Calculated properties

formula, space group, functional, result
LaAu11Ga, C2/m, r2SCAN, N(E_F) including spin-orbit coupling 0.30 per eV per atom
La2RhPt6B, R-3m, r2SCAN, N(E_F) including spin-orbit coupling 0.62 per eV per atom; spin-orbit-corrected cohesive energy E_coh 5.80 eV per atom
Tm2H4S, R-3m, r2SCAN, effective mass of electrons 0.52 m_e
Mg8InBi6, R-3, r2SCAN+rVV10, N(E_F) including spin-orbit coupling 0.35 per eV per atom
Ba3Ag3Ga8, Immm, r2SCAN, imaginary part of the interband dielectric function at 3 eV 16; imaginary part of the interband dielectric function at 5 eV 4.5
CaLaAuSe3, Cmcm, r2SCAN+rVV10, avg. Bader charge (Ca) 1.53 e; avg. Bader charge (La) 1.81 e; avg. Bader charge (Au) -0.28 e; avg. Bader charge (Se) -1.02 e
cesium iron pyrophosphate, P2_1/c, r2SCAN+U, effective mass of holes in a direction inclined at 14° to [101] 5.1 m_e; effective mass of holes in a direction inclined at 19° to [10−1] 25 m_e
Rb2PuBr2Cl4, C2/m, r2SCAN+rVV10, electron effective mass at 20° from c* 9.3 m_e; electron effective mass along b 27 m_e
SbSiTe3, R-3, r2SCAN+rVV10, G 14.1 GPa; Young modulus 35.5 GPa; Poisson's ratio σ 0.26; mass per unit volume 5.46 g/cc; modulus of hydrostatic compression 21.8 GPa; A^U 2.0
Ti6ZnBi2, P-62m, r2SCAN, Weiss temperature θ_W -4.6 K
CaIrZnGa, Cmc2_1, r2SCAN, product of resistivity and electron mean free path along the least favourable axis 63.4 ×10⁻¹⁶ Ω m²
C12H7CuF5N, P-1, r2SCAN+rVV10, closest H–C contact distance 1.08 Å; closest C–F contact distance 1.34 Å; closest N–C contact distance 1.35 Å; shortest C–C bond length 1.38 Å; closest Cu–C contact distance 1.86 Å
Sr2PtSn, P2_1/m, r2SCAN, C_abs/V of a small sphere in water (400–700 nm) 21 μm²/μm³; C_abs/V of a small sphere in water (700–1350 nm) 5.6 μm²/μm³
SrPd4P2, P42/mnm, r2SCAN, reflectivity at 450 nm 45 %; reflectivity at 550 nm 48 %; reflectivity at 633 nm 55 %; reflectivity at 650 nm 57 %
LiSr2(CN2)Br3, Fd-3m, r2SCAN, K_0 41 GPa
RbUOS2, P21/m, r2SCAN+rVV10, average Bader volume per Rb atom 27.7 Å^3; average Bader volume per U atom 18.5 Å^3; average Bader volume per O atom 18.9 Å^3; average Bader volume per S atom 33.3 Å^3
LaAgAl3, I-4m2, r2SCAN, K_0 79 GPa
C16H14N2NiO5, P-1, r2SCAN+rVV10, E_above_hull 148 meV atom⁻¹; E_coh 5.20 eV per atom; mass per unit volume 1.77 g/cc
MgMoPoO6, P2_12_12, r2SCAN+rVV10, Mo quadrupolar coupling magnitude 6.24 MHz; Mo NQR frequency ν_NQR (highest line) 1.85 MHz; electric field gradient V_zz at Po 81.9 ×10²¹ V/m²; η of the EFG at Po 0.95
TiP-type ZrAs, P63/mmc, r2SCAN, product of resistivity and electron mean free path along the least favourable axis 38.5 ×10⁻¹⁶ Ω m²
Na4TlIn3O8, R-3m, r2SCAN, V/N 13 Å³/atom
Fe2ScSnO6, P1, r2SCAN+U, electric field gradient V_zz at Sc -1.21 ×10²¹ V/m²; η of the EFG at Sc 0.46; Sc quadrupolar coupling magnitude 6.44 MHz; Sc NQR frequency ν_NQR (highest line) 1.35 MHz; electric field gradient V_zz at Sn 3.75 ×10²¹ V/m²; η of the EFG at Sn 0.31
BiCuPdTe3, P2_12_12_1, r2SCAN+rVV10, electric field gradient V_zz at Bi 18.1 ×10²¹ V/m²; η of the EFG at Bi 0.94; Bi quadrupolar coupling magnitude 184 MHz; Bi NQR frequency ν_NQR (highest line) 28.4 MHz; electric field gradient V_zz at Cu 2.35 ×10²¹ V/m²; η of the EFG at Cu 0.19
C10H11NO4S, P-1, r2SCAN+rVV10 shifted to the HSE06 gap, static refractive index n(0) 1.76; optical dielectric constant 3.10; refractive index n (λ = 589 nm) 1.81; Δn (long-wavelength limit) 0.325; refractive-index anisotropy at 589 nm 0.388; ν_d 18